Simulation summary

With DFT-r2SCAN, we obtain for the hafnium tin oxide Hf3SnO8 (P2) a mean nearest-neighbour (NN) distance of tin for a coordination number of 6 of 2.074 Å and a mean nearest-neighbour (NN) distance of hafnium for a coordination number of 6 of 2.095 Å.

Calculations on Sn3Se4Te2 (C2/m) with rVV10 yield a mean nearest-neighbour (NN) distance of tin for a coordination number of 6 of 2.944 Å.

Calculations on Sn2ZrSe5Te (Cm) with r2SCAN+D3(BJ) yield a mean nearest-neighbour (NN) distance of tin for a coordination number of 6 of 2.771 Å.

With DFT-r2SCAN, we obtain for the barium zirconium tin oxide Ba4ZrSnO8 (Cmmm) a mean nearest-neighbour (NN) distance of tin for a coordination number of 6 of 2.081 Å.

With DFT-HSE06, we obtain for ordered Cd2Sn0.5Si0.5O4 (P2/m) a mean nearest-neighbour (NN) distance of tin for a coordination number of 6 of 2.061 Å and a mean nearest-neighbour (NN) distance of silicon for a coordination number of 6 of 1.875 Å.

Calculations on ordered SnS0.5Se0.5 (C2/m) with DFT-r2SCAN yield a mean nearest-neighbour (NN) distance of tin for a coordination number of 6 of 2.958 Å.

With DFT-r2SCAN, we obtain for Sn2Pb2S3Se (Pmmm) a mean nearest-neighbour (NN) distance of tin for a coordination number of 6 of 2.975 Å.

Calculations on the calcium tin lead sulfide CaSn3PbS5 (Imm2) with DFT-HSE06 yield a mean nearest-neighbour (NN) distance of tin for a coordination number of 6 of 2.920 Å.